DFT results

Within DFT (r2SCAN), RuAl₂(1 0 1) (space group I4/mmm, no. 139) (Al termination above Ru) is found to have an E_surf of 2.47 J m⁻².
The (100) surface of Ta3N5 (space group Cmcm) (ending in Ta3N5 over Ta3N5) was studied in DFT (r2SCAN), where its E_surf equals 1.47 J m⁻².
Within DFT (r2SCAN), Y₅Al₄(0 1 0) (space group C2/m, no. 12) (Y₅Al₄ termination above Y₅Al₄) is found to have an E_surf of 1.30 J m⁻².
Within DFT (r2SCAN), the (110) surface of SrNi2B2 (space group Cmcm) (ending in 2 B over SrNi2) is found to have an E_surf of 1.74 J m⁻².
Within DFT (r2SCAN), the (10-11) surface of ScZr2N3 (space group P-3m1) (ending in half a plane of Sc over N) is found to have an E_surf of 2.17 J m⁻².
Within DFT (r2SCAN), the (10-10) surface of BiTiTaO6 (space group P-31c) (ending in Ti (out of TiTa) over half a plane of O, half a plane of O, Ta (out of TiTa) and Bi2O4) is found to have an E_surf of 0.95 J m⁻².
The (001) surface of La6SbP2Se3 (space group C2/m) (ending in half a plane of Sb over La) was studied in r²SCAN+rVV10, where its E_surf equals 1.23 J m⁻².
Within DFT (r2SCAN), Y₄GeS₃(1 0 1) (space group I4/mmm, no. 139) (half a layer of YS termination above YS and YGe) is found to have an E_surf of 1.06 J m⁻².
Within DFT (r2SCAN), YPtAl(1 0 0) (space group Pnma, no. 62) (Y termination above Al) is found to have an E_surf of 1.49 J m⁻².
The (010) surface of Zr2Cr4Si5 (space group Ibam) (ending in Si over Cr) was studied in DFT (r2SCAN), where its E_surf equals 1.87 J m⁻².
Within r²SCAN+rVV10, the (1-10) surface of Sr2Sn(Se4)(OH)6·6H2O (space group P-1) (ending in H (out of OH3) over O, H, Sr, OH2 (out of OH3) and 2 O) is found to have an E_surf of 0.40 J m⁻².
Within DFT (r2SCAN), CaCN₂(11-20) (space group R-3m, no. 166) (CaCN₂ termination above CaCN₂) is found to have an E_surf of 0.74 J m⁻².
The (001) surface of CoGe2 (space group Cmce) (ending in half a plane of Ge over Ge) was studied in DFT (r2SCAN), where its E_surf equals 1.53 J m⁻².
The (02-21) surface of WMo3 (space group R-3m) (ending in WMo3 over WMo3) was studied in DFT (r2SCAN), where its E_surf equals 3.15 J m⁻².
Within DFT (r2SCAN), ScRuSn(0 0 1) (space group I4/mmm, no. 139) (ScSn termination above 2 Ru) is found to have an E_surf of 0.56 J m⁻².
cementite-type Co₃C(1 0 0) (Co termination above C) was studied in DFT (r2SCAN), where its E_surf equals 2.61 J m⁻².
CaWO₄(1 0 0) (space group I4₁/amd, no. 141) (O termination above CaWO₂) was studied in DFT (r2SCAN), where its E_surf equals 0.42 J m⁻².
BiIn₂IrO₈(0 1 0) (space group Cmmm, no. 65) (2 O termination above BiIn₂IrO₄) was studied in DFT (r2SCAN), where its E_surf equals 0.63 J m⁻².
Within r²SCAN+rVV10, CsAuTe(0 1 2) (space group Pmma, no. 51) (Te termination above Cs) is found to have an E_surf of 0.28 J m⁻².
Within r²SCAN+rVV10, SrLaI₄(1 1 0) (space group C2/c, no. 15) (SrI termination above I) is found to have an E_surf of 0.30 J m⁻².
Within r²SCAN+rVV10, HgCd₇Te₈(1 1 0) (space group F-43m, no. 216) (half a layer of Cd₄Te₄ termination above HgCd₃Te₄) is found to have an E_surf of 0.43 J m⁻².
Within DFT (r2SCAN), orthorhombic perovskite PbZrO₃(0 1 0) (space group Pbam, no. 55) (half a layer of O termination above O) is found to have an E_surf of 1.04 J m⁻².
Within DFT (r2SCAN), BiAlS₂(2 0 -1) (space group C2/c, no. 15) (half a layer of Bi termination above S) is found to have an E_surf of 0.42 J m⁻².
Within DFT (r2SCAN), BaPt(PO₄)₂(1 1 0) (space group C2/m, no. 12) (O termination above P, O and 2 O) is found to have an E_surf of 1.40 J m⁻².
2H-Ag(0001) (Ag termination above Ag) was studied in DFT (r2SCAN), where its E_surf equals 0.92 J m⁻². As measured, Ag (Fm-3m) has a mean surface energy of 1.12 J/m² (solid at melting point).
Within r²SCAN+U, epsilon-Fe₂O₃(0 1 0) (O termination above half a layer of O and Fe) is found to have an E_surf of 1.27 J m⁻². In the lab, Fe2O3 (R-3c) shows a mean surface energy of 1.357 J/m².
CoSn(BO₃)₂(01-12) (space group R-3, no. 148) (half a layer of O termination above half a layer of B₂O₂, half a layer of O and CoSn) was studied in r²SCAN+U, where its E_surf equals 1.04 J m⁻².
Within r²SCAN+rVV10, Ba₄O₃(0001) (space group R-3m, no. 166) (Ba termination above O) is found to have an E_surf of 0.56 J m⁻².
Tl₂Sn₂S₃(1 0 0) (space group C2/c, no. 15) (S termination above TlSn) was studied in r²SCAN+rVV10, where its E_surf equals 0.40 J m⁻².
W₂Rh₃Zn(1 0 1) (space group P4/mmm, no. 123) (WRh termination above RhZn) was studied in DFT (r2SCAN), where its E_surf equals 2.80 J m⁻².
Within r²SCAN+rVV10, CuGaTeSe(0 1 0) (space group Cc, no. 9) (Cu termination above GaTeSe) is found to have an E_surf of 0.53 J m⁻².
CoSF(1 1 0) (space group P2/m, no. 10) (F termination above S) was studied in DFT (r2SCAN), where its E_surf equals 0.56 J m⁻².